Calculated properties

compound & space group & case & method & remark & result & experiment \\
\hline
ScInSe2 (scandium indium selenide) & No. 166 & - & PET-OMAD-S (machine-learned potential) & - & Hill shear modulus 25.12 GPa; aggregate Young's modulus Y (VRH) 63.41 GPa; C11 76.34 GPa; C12 22.29 GPa; C13 30.57 GPa; C33 82.14 GPa & - \\
CuF3 (copper fluoride) & No. 12 & - & HSE06+D3(BJ) & without LO-TO splitting & highest Γ-point phonon frequency 528 cm⁻¹ & - \\
ordered GaP0.8Sb0.2 & No. 119 & - & PBEsol & - & hole effective mass (harmonic mean over directions) 0.171 m_0; Hill shear modulus 46.40 GPa; aggregate Young's modulus Y (VRH) 115.7 GPa; C11 148.5 GPa; C12 26.68 GPa & - \\
Mn2Ga2S5 & P-3m1 & - & r²SCAN & not the ground state & magnetic moment 1.11 Bohr magnetons per atom & - \\
SrZnCdF6 (strontium zinc cadmium fluoride) & No. 149 & (0001) biaxial strain, ε∥ = +2%, ε⊥ = 0 & PBEsol & without LO-TO splitting & highest Γ-point phonon frequency 397 cm⁻¹ & - \\
Sr4TeSe3 & Pmmm & - & r²SCAN & - & formation enthalpy -2.27 eV/atom & - \\
cinnabar-type HgSe & - & - & r²SCAN & doubtful: it includes the strain energy of another functional's geometry & formation enthalpy -0.27 eV/atom & HgSe (cubic, F-43m): formation enthalpy -59 kJ/mol \\
TaMoRu3Rh3 & P-6m2 & - & rev-vdW-DF2 & - & DOS within ~0.2 eV of EF 0.883 states/eV per atom & - \\
ordered Mg0.4Hg0.2Zn0.4Te & No. 160 & under an applied pressure of 0.5 GPa & PET-OMAD-S (machine-learned potential) & - & atomic volume 31.0 Å³/atom & - \\
ordered In0.4Al0.6P & No. 119 & - & PBEsol & - & hole effective mass (harmonic mean over directions) 0.286 m_0; Hill shear modulus 39.34 GPa; aggregate Young's modulus Y (VRH) 101.1 GPa; C11 139.9 GPa; C12 36.08 GPa & - \\
Rh3Al intermetallic & No. 127 & - & WC & doubtful: it includes the strain energy of another functional's geometry & formation enthalpy -0.46 eV/atom & - \\
YZr2Rh3 intermetallic & No. 123 & - & HSE06 & - & atomic volume 18.5 Å³/atom & - \\
rock-salt TiN & No. 225 & (111)-plane biaxial strain: -2% & MEAM (force field) & - & softest optical mode frequency at q = 0 (negative if unstable) 564.0 cm⁻¹ & - \\
ZrTiMoLi intermetallic & No. 216 & - & r²SCAN & - & calculated band-gap energy 0.00 eV & - \\
CaBeSbH & P3m1 & - & PBEsol on HSE06 bands + spin-orbit coupling & - & one-third of the trace of the electron mobility tensor at 300 K 92.33 cm² V⁻¹ s⁻¹; electron mobility perpendicular to the c axis at 300 K 106.8 cm² V⁻¹ s⁻¹; mobility of electrons parallel to the c axis at T = 300 K 63.29 cm² V⁻¹ s⁻¹; hole mobility μh at 300 K (averaged over directions) 227.9 cm² V⁻¹ s⁻¹; μh in the basal plane at 300 K 296.4 cm² V⁻¹ s⁻¹; hole drift mobility μp (∥ c, T = 300 K) 90.93 cm² V⁻¹ s⁻¹ & - \\
ordered Mg0.2Cd0.4Hg0.4Te & No. 119 & - & HISS & - & calculated band-gap energy 1.35 eV & - \\